DFT results

Task: estimate the r2SCAN meta-GGA result for LiThNS [#129].
Answer: electron occupation of the 3p subshell per sulfur atom 5.1 and occupied S 3p band center relative to the valence band maximum -2.18 eV

Q: What does r2SCAN meta-GGA give for La2Au3Ga4Al [P-4m2]?
A: The electron occupation of the 4s subshell per gallium atom is 1.2, the band center ε_4s − E<sub>F</sub> of occupied Ga states is -6.64 eV, the electron occupation of the 4p subshell per gallium atom is 2.3, the band center ε_4p − E<sub>F</sub> of occupied Ga states is -3.07 eV, the electron occupation of the 3p subshell per aluminum atom is 2.1 and the band center ε_3p − E<sub>F</sub> of occupied Al states is -3.62 eV.

Task: estimate the r2SCAN+rVV10 result for C<sub>12</sub>H<sub>9</sub>N<sub>5</sub>PtS<sub>2</sub> [#2].
Answer: electron occupation of the 5d subshell per platinum atom 8.6, occupied Pt 5d band center relative to the valence band maximum -2.17 eV, electron occupation of the 2p subshell per carbon atom 2.5, occupied C 2p band center relative to the valence band maximum -5.17 eV, electron occupation of the 2p subshell per nitrogen atom 3.5 and occupied N 2p band center relative to the valence band maximum -4.63 eV

Q: What does r2SCAN meta-GGA give for AcGeRuO<sub>6</sub> [#163]?
A: The electron occupation of the 6d subshell per actinium atom is 0.9, the occupied Ac 6d band center relative to the valence band maximum is -3.37 eV, the electron occupation of the 5f subshell per actinium atom is 0.4, the occupied Ac 5f band center relative to the valence band maximum is -2.74 eV, the electron occupation of the 4s subshell per germanium atom is 0.6 and the occupied Ge 4s band center relative to the valence band maximum is -7.47 eV.

Task: estimate the r2SCAN meta-GGA result for Li<sub>3</sub>FeH<sub>7</sub> [#8].
Answer: electron occupation of the 3d subshell per iron atom 7.2, occupied Fe 3d band center relative to the valence band maximum -1.33 eV, electron occupation of the 1s subshell per hydrogen atom 1.3 and occupied H 1s band center relative to the valence band maximum -3.75 eV

Q: What does r2SCAN meta-GGA give for Yb2(CN2)3 [R-3c]?
A: The electron occupation of the 5d subshell per ytterbium atom is 1.2, the occupied Yb 5d band center relative to the valence band maximum is -4.00 eV, the electron occupation of the 4f subshell per ytterbium atom is 13.1, the occupied Yb 4f band center relative to the valence band maximum is -1.60 eV, the electron occupation of the 2p subshell per carbon atom is 1.9 and the occupied C 2p band center relative to the valence band maximum is -4.70 eV.

Task: estimate the r2SCAN meta-GGA result for KAsClF<sub>3</sub> [#2].
Answer: electron occupation of the 3p subshell per chlorine atom 5.6, occupied Cl 3p band center relative to the valence band maximum -0.77 eV, electron occupation of the 2p subshell per fluorine atom 5.6 and occupied F 2p band center relative to the valence band maximum -4.32 eV

Q: What does r2SCAN meta-GGA give for Ca<sub>4</sub>IrZn [#15]?
A: The electron occupation of the 5d subshell per iridium atom is 8.8, the band center ε_5d − E<sub>F</sub> of occupied Ir states is -2.09 eV, the electron occupation of the 3d subshell per zinc atom is 10 and the band center ε_3d − E<sub>F</sub> of occupied Zn states is -7.26 eV.

Q: What does r2SCAN+rVV10 give for C<sub>5</sub>H<sub>8</sub>N<sub>4</sub>O [#14]?
A: The electron occupation of the 2p subshell per carbon atom is 2.5, the occupied C 2p band center relative to the valence band maximum is -5.47 eV, the electron occupation of the 1s subshell per hydrogen atom is 0.5, the occupied H 1s band center relative to the valence band maximum is -6.62 eV, the electron occupation of the 2p subshell per oxygen atom is 4.7 and the occupied O 2p band center relative to the valence band maximum is -3.25 eV.

Q: What does r2SCAN meta-GGA give for RhSi3P3 [P1]?
A: The electron occupation of the 4d subshell per rhodium atom is 8.3, the occupied Rh 4d band center relative to the valence band maximum is -3.38 eV, the electron occupation of the 3p subshell per silicon atom is 2.7, the occupied Si 3p band center relative to the valence band maximum is -3.89 eV, the electron occupation of the 3p subshell per phosphorus atom is 3.4 and the occupied P 3p band center relative to the valence band maximum is -4.70 eV.

Task: estimate the r2SCAN meta-GGA result for NbMn<sub>4</sub>Ru [#216].
Answer: electron occupation of the 4d subshell per niobium atom 4.4, band center ε_4d − E<sub>F</sub> of occupied Nb states -2.41 eV, electron occupation of the 3d subshell per manganese atom 5.7, band center ε_3d − E<sub>F</sub> of occupied Mn states -2.79 eV, electron occupation of the 4d subshell per ruthenium atom 7.4 and band center ε_4d − E<sub>F</sub> of occupied Ru states -2.47 eV

Q: What does r2SCAN meta-GGA give for Pd<sub>2</sub>Pt<sub>5</sub>Cu [#139]?
A: The electron occupation of the 4d subshell per palladium atom is 9.3, the band center ε_4d − E<sub>F</sub> of occupied Pd states is -2.72 eV, the electron occupation of the 5d subshell per platinum atom is 8.9, the band center ε_5d − E<sub>F</sub> of occupied Pt states is -3.34 eV, the electron occupation of the 3d subshell per copper atom is 9.7 and the band center ε_3d − E<sub>F</sub> of occupied Cu states is -2.21 eV.

Task: estimate the r2SCAN meta-GGA result for Ba<sub>3</sub>MoO<sub>6</sub> [#148].
Answer: electron occupation of the 5p subshell per barium atom 5.9, occupied Ba 5p band center relative to the valence band maximum -10.60 eV, electron occupation of the 4d subshell per molybdenum atom 3.4, occupied Mo 4d band center relative to the valence band maximum -3.58 eV, electron occupation of the 2p subshell per oxygen atom 5.1 and occupied O 2p band center relative to the valence band maximum -1.59 eV

Task: estimate the r2SCAN meta-GGA result for Mn<sub>4</sub>CuZnN<sub>2</sub> [#38].
Answer: electron occupation of the 3d subshell per manganese atom 5.5, band center ε_3d − E<sub>F</sub> of occupied Mn states -3.19 eV, electron occupation of the 3d subshell per copper atom 9.7, band center ε_3d − E<sub>F</sub> of occupied Cu states -2.94 eV, electron occupation of the 3d subshell per zinc atom 10 and band center ε_3d − E<sub>F</sub> of occupied Zn states -7.49 eV

Task: estimate the r2SCAN+rVV10 result for Tl<sub>2</sub>YInCl<sub>6</sub> [#146].
Answer: electron occupation of the 6s subshell per thallium atom 1.9, occupied Tl 6s band center relative to the valence band maximum -3.85 eV, electron occupation of the 6p subshell per thallium atom 0.7, electron occupation of the 4d subshell per yttrium atom 1.6, electron occupation of the 5s subshell per indium atom 1.9 and occupied In 5s band center relative to the valence band maximum -1.85 eV

Task: estimate the r2SCAN meta-GGA result for Sr<sub>2</sub>Rh [#225].
Answer: electron occupation of the 4d subshell per rhodium atom 9.2 and band center ε_4d − E<sub>F</sub> of occupied Rh states -1.37 eV